| Compound | Case | Functional | Remark | Result |
|---|---|---|---|---|
| bare Si(111)-(2×2) surface with adatoms | reaction GeH4(g) → GeH3* + H* (dissociative adsorption; GeH3 goes to the Si adatom and H to the Si rest atom) at an adatom and the nearest rest atom (bare Si and bare Si), 1.54 nm² simulation cell | transition-state theory on r2SCAN+rVV10 | this method missed its lab check on barriers | log10 of the rate of crossing the barrier in s⁻¹ (from the gas at 1 Torr, per free site, 400 °C) -0.2; log10 of the rate of crossing the barrier in s⁻¹ (from the gas at 1 Torr, per free site, 600 °C) 0.8; log10 of the rate of crossing the barrier in s⁻¹ (from the gas at 1 Torr, per free site, 800 °C) 1.4; log10 of the rate of crossing the barrier in s⁻¹ (from the gas at 1 Torr, per free site, 1000 °C) 1.9; log10 of the rate constant of crossing the barrier in s⁻¹ (from the adsorbed state, 400 °C) 6.3; log10 of the rate constant of crossing the barrier in s⁻¹ (from the adsorbed state, 600 °C) 7.6 |
| SiO2(101) (α-cristobalite, 4.9 single silanols/nm²) | reaction O-H* + GeCl4 → O-GeCl3* + HCl (first ligand exchange), computational cell spanning 1.63 nm^2 | transition-state theory on HSE06-D3(BJ)//r2SCAN+rVV10 | r2SCAN+rVV10 missed its lab check on barriers; a higher saddle may lie on the way | log10 of the rate of crossing the barrier in s⁻¹ (from the gas at 1 Torr, per free site, 100 °C) -4.2; log10 of the rate of crossing the barrier in s⁻¹ (from the gas at 1 Torr, per free site, 200 °C) -3.2; log10 of the rate of crossing the barrier in s⁻¹ (from the gas at 1 Torr, per free site, 300 °C) -2.5; log10 of the rate of crossing the barrier in s⁻¹ (from the gas at 1 Torr, per free site, 400 °C) -2.0; log10 of the rate constant of crossing the barrier in s⁻¹ (from the adsorbed state, 100 °C) 0.8; log10 of the rate constant of crossing the barrier in s⁻¹ (from the adsorbed state, 200 °C) 3.1 |